reaction SiBr* + H* → HBr* + Si* on Si-terminated TiSi(210) (axes b < c < a); harmonic transition-state theory on RPBE//rev-vdW-DF2 (remark: only an estimate, as no saddle converged); log10 of the forward rate constant in s⁻¹ (200 °C, per site at unit coverages) 2.6; log10 of the forward rate constant in s⁻¹ (300 °C, per site at unit coverages) 4.6; log10 of the forward rate constant in s⁻¹ (400 °C, per site at unit coverages) 6.0; log10 of the backward rate constant in s⁻¹ (300 °C, per site at unit coverages) 11.2
elementary step *AlO → *Al + *O on Mo(110); harmonic transition-state theory on RPBE//rev-vdW-DF2 (remark: the saddle has no imaginary mode on a rigid slab); log10 of the forward rate constant in s⁻¹ (200 °C) 11.1; log10 of the forward rate constant in s⁻¹ (300 °C) 11.4; log10 of the forward rate constant in s⁻¹ (400 °C) 11.6; log10 of the backward rate constant in s⁻¹ (300 °C, per site at unit coverages) 8.4
reaction Ru(CH3NC(CH3)NCH2)(Me-amd)(CO)2* → Ru(Me-amd)(CO)2* + CH3NC(CH3)NCH2* on Al-terminated RuAl(100), Me-amd: N,N'-dimethylacetamidinate; harmonic transition-state theory on RPBE//rev-vdW-DF2; log10 of the forward rate constant in s⁻¹ (200 °C) 13.0; log10 of the forward rate constant in s⁻¹ (300 °C) 13.1; log10 of the forward rate constant in s⁻¹ (400 °C) 13.1; log10 of the backward rate constant in s⁻¹ (300 °C, per site at unit coverages) 0.4
the reaction SiN* → N* + Si* on Si-terminated tetragonal MoSi2(112); harmonic transition-state theory on RPBE//rev-vdW-DF2 (remark: the surface itself rearranges; the saddle has no imaginary mode on a rigid slab); log10 of the forward rate constant in s⁻¹ (200 °C) 7.4; log10 of the forward rate constant in s⁻¹ (300 °C) 8.4; log10 of the forward rate constant in s⁻¹ (400 °C) 9.1; log10 of the backward rate constant in s⁻¹ (300 °C, per site at unit coverages) 7.8
surface reaction COH_ads → CO_ads + H_ads on single-crystal Ru(10-11); harmonic transition-state theory on rev-vdW-DF2 (remark: this method missed its lab check on barriers); log10 of the forward rate constant in s⁻¹ (200 °C) 4.7; log10 of the forward rate constant in s⁻¹ (300 °C) 6.2; log10 of the forward rate constant in s⁻¹ (400 °C) 7.3; log10 of the backward rate constant in s⁻¹ (300 °C, per site at unit coverages) 0.0
surface reaction CH3CH2OH_ads → CH3CHOH_ads + H_ads on single-crystal Rh(111); harmonic transition-state theory on rev-vdW-DF2 (remark: this method missed its lab check on barriers); log10 of the forward rate constant in s⁻¹ (200 °C) 7.4; log10 of the forward rate constant in s⁻¹ (300 °C) 8.4; log10 of the forward rate constant in s⁻¹ (400 °C) 9.1; log10 of the backward rate constant in s⁻¹ (300 °C, per site at unit coverages) 7.0; log10 of the reaction probability per collision from the gas (300 °C) -1.7
the reaction CH2N* → CH2* + N* on Ir(111); harmonic transition-state theory on optB88-vdW//rev-vdW-DF2 (remark: the same calculation in rev-vdW-DF2 missed its lab check on barriers); log10 of the forward rate constant in s⁻¹ (200 °C) -2.4; log10 of the forward rate constant in s⁻¹ (300 °C) 0.4; log10 of the forward rate constant in s⁻¹ (400 °C) 2.3; log10 of the backward rate constant in s⁻¹ (300 °C, per site at unit coverages) 0.7
conversion of adsorbed CH3N(CH3)CH2CHN(CH3)CH3 and adsorbed oxygen into adsorbed CH3N(CH3)CHCHN(CH3)CH3 and adsorbed OH on Co(0001); harmonic transition-state theory on rev-vdW-DF2 (remark: this method missed its lab check on barriers); log10 of the forward rate constant in s⁻¹ (200 °C, per site at unit coverages) 3.0; log10 of the forward rate constant in s⁻¹ (300 °C, per site at unit coverages) 4.8; log10 of the forward rate constant in s⁻¹ (400 °C, per site at unit coverages) 6.1; log10 of the backward rate constant in s⁻¹ (300 °C, per site at unit coverages) 4.3
CH3NH* fragmentation step giving CH3* + NH* on a HfN(100) slab with an Hf/N mixed termination; harmonic transition-state theory on optB88-vdW//rev-vdW-DF2 (remark: the same calculation in rev-vdW-DF2 missed its lab check on barriers; the program warned about an electronic state); log10 of the forward rate constant in s⁻¹ (200 °C) -6.9; log10 of the forward rate constant in s⁻¹ (300 °C) -3.3; log10 of the forward rate constant in s⁻¹ (400 °C) -0.7; log10 of the backward rate constant in s⁻¹ (300 °C, per site at unit coverages) -7.9
the reaction WCl6* + Si* → WCl5* + SiCl* on Si-terminated tetragonal WSi2(112); harmonic transition-state theory on optB88-vdW//rev-vdW-DF2 (remark: the same calculation in rev-vdW-DF2 missed its lab check on barriers); log10 of the forward rate constant in s⁻¹ (200 °C, per site at unit coverages) 5.4; log10 of the forward rate constant in s⁻¹ (300 °C, per site at unit coverages) 6.7; log10 of the forward rate constant in s⁻¹ (400 °C, per site at unit coverages) 7.6; log10 of the backward rate constant in s⁻¹ (300 °C, per site at unit coverages) -0.6
reaction Zn(dmap)* → Zn* + dmap* on Ni(111), dmap: 1-dimethylamino-2-propoxide; harmonic transition-state theory on RPBE//rev-vdW-DF2; log10 of the forward rate constant in s⁻¹ (200 °C) 6.7; log10 of the forward rate constant in s⁻¹ (300 °C) 7.8; log10 of the forward rate constant in s⁻¹ (400 °C) 8.6; log10 of the backward rate constant in s⁻¹ (300 °C, per site at unit coverages) 9.9
conversion of adsorbed WCl5 and adsorbed silicon into adsorbed WCl4 and adsorbed SiCl on W(110); harmonic transition-state theory on r2SCAN+rVV10//rev-vdW-DF2 (remark: the same calculation in rev-vdW-DF2 missed its lab check on barriers; a lower minimum lies just before the saddle; only an estimate, as no saddle converged); log10 of the forward rate constant in s⁻¹ (200 °C, per site at unit coverages) 3.5; log10 of the forward rate constant in s⁻¹ (300 °C, per site at unit coverages) 5.2; log10 of the forward rate constant in s⁻¹ (400 °C, per site at unit coverages) 6.3
the reaction Mo(NH2)(Cp)* + H* → Mo(NH2)* + CpH* on Mo/N-terminated β-Mo2N(001); harmonic transition-state theory on r2SCAN+rVV10//rev-vdW-DF2 (remark: the same calculation in rev-vdW-DF2 missed its lab check on barriers; only an estimate, as no saddle converged); log10 of the forward rate constant in s⁻¹ (200 °C, per site at unit coverages) -13.0; log10 of the forward rate constant in s⁻¹ (300 °C, per site at unit coverages) -8.5; log10 of the forward rate constant in s⁻¹ (400 °C, per site at unit coverages) -5.3; log10 of the backward rate constant in s⁻¹ (300 °C, per site at unit coverages) -0.7
Ta(NH2)Br_ads → Ta(HBr)(NH)_ads on TaN(10-11) (ε phase, N surface termination); harmonic transition-state theory on rev-vdW-DF2 (remark: this method missed its lab check on barriers; only an estimate, as no saddle converged); log10 of the forward rate constant in s⁻¹ (200 °C) -12.9; log10 of the forward rate constant in s⁻¹ (300 °C) -8.1; log10 of the forward rate constant in s⁻¹ (400 °C) -4.8; log10 of the backward rate constant in s⁻¹ (300 °C) 8.7
surface dissociation step CH3CH2CH2CH2* + * → CH3CH2CH2CH* + H* on Al/Ni-terminated NiAl(110); harmonic transition-state theory on r2SCAN+rVV10//rev-vdW-DF2 (remark: the same calculation in rev-vdW-DF2 missed its lab check on barriers); log10 of the forward rate constant in s⁻¹ (200 °C) 6.8; log10 of the forward rate constant in s⁻¹ (300 °C) 8.0; log10 of the forward rate constant in s⁻¹ (400 °C) 8.7; log10 of the backward rate constant in s⁻¹ (300 °C, per site at unit coverages) 8.4
SiH2_ads → SiH_ads + H_ads on silicon-terminated Mo3Si(110); harmonic transition-state theory on r2SCAN+rVV10//rev-vdW-DF2 (remark: the same calculation in rev-vdW-DF2 missed its lab check on barriers); log10 of the forward rate constant in s⁻¹ (200 °C) 11.1; log10 of the forward rate constant in s⁻¹ (300 °C) 11.5; log10 of the forward rate constant in s⁻¹ (400 °C) 11.8